DFT results

| compound | space group | system | functional | remark | result |
|---|---|---|---|---|---|
| a free-standing (111) film of 5 cation layers cut from cubic (Fm-3m) HfO2 | - | with 4 H2O taken up on each face per 44 Å² cell | r2SCAN+rVV10 | not checked against measurements; the film left that phase as it relaxed, and what it became depends on the search; some molecules are loosely bound and turn easily; sensitive to the arrangement of H | avg. O bond length (O CN = 3, higher-E<sub>vac</sub> side) 2.12 Å; Bader charge averaged over O atoms bound to 3 cations on the face of higher vacuum level -1.31 e; avg. O bond length (O CN = 4, higher-E<sub>vac</sub> side) 2.19 Å; Bader charge averaged over O atoms bound to 4 cations on the face of higher vacuum level -1.34 e; mean bond distance of OH attached to 1 cation on the side with the higher vacuum level 2.10 Å; mean Bader charge on OH coordinated to 1 cation on the higher-vacuum-level side -0.68 e |
| ZrO2 | Pca21 | Pd on Zr's site | DFT-HSE06 | the carriers may be the host's own; a charge may not be stable | highest thermodynamically stable charge state 2 e |
| reaction acac* → CH3C(CH)O* + CH3CO* on Al-terminated RuAl(100) | - | acac: acetylacetonate | harmonic transition-state theory on rev-vdW-DF2 | this method missed its lab check on barriers | log10 k<sub>fwd</sub> (s⁻¹) at 200 °C 8.3; log10 k<sub>fwd</sub> (s⁻¹) at 300 °C 9.1; log10 k<sub>fwd</sub> (s⁻¹) at 400 °C 9.7; log10 of the site-normalized backward rate constant in s⁻¹ at unit coverages, 300 °C 10.8 |
| Al(110) + 13.3 H/nm² (adsorbed on the bare surface) | - | cell area 0.90 nm² | r2SCAN+rVV10 | a rebuilt layer, which a real surface needn't reach | total number of ruptured back bonds in the cell 10 |
| 4H-SiC | - | chlorine at the carbon position neighboring an oxygen interstitial, 4H polytype, charge 0, spin 1/2, on the quasi-cubic site of C, about Cs symmetry, nucleus: Si with 4 C at 1.90 to 1.91 Å, 3.38 Å from the atom with the most spin | DD-PBE0 on HSE06 geometries | - | site spin magnetisation (Voronoi-cell integration) 0.017 electrons |
| bare Ru(0001) surface | - | reaction [C2H5S]* + HfCl4 → Cl* + [C2H5S]HfCl3 at a full inhibitor layer of diethyl disulfide (bound by Et2S2 → 2 C2H5S*; 2.5 per nm²), supercell area 1.57 nm², p<sub>gas</sub> = 10 Pa | transition-state theory on r2SCAN+rVV10 | not checked against measurements; no saddle was found; the products lie above the transition state; with estimated vibrations | log10 of the reaction probability at 250 °C -10.3 |
| α-cristobalite SiO<sub>2</sub>(101) with 4.9 Q³ silanols/nm² | - | C atom (in a molecule with no bond to the surface; bonded to H, 2 C and Hf; one of 5 alike) of intact adsorbed HfCp(NMe2)3, surface coverage 0.61 nm⁻² | HSE06 ΔSCF on r2SCAN+rVV10 geometries | its lab check passed, but had no case like this | C 1s core-electron binding energy (CEBE) from the adsorbate-free substrate's vacuum level on a scale anchored to one measured line 290.40 eV |
| one Mg atom filling a single Cu vacancy 1.0 Å beneath the Al-terminated (001) facet of CuAl<sub>2</sub> (θ) | - | - | rev-vdW-DF2 | this method missed its lab check on pure metals | reaction energy ΔE for host + Mg(s) → Mg-substituted host + Cu(s) 1.07 eV; E<sub>seg</sub> (vs. equivalent site 3.5 Å deep, negative when this site is preferred) -0.56 eV |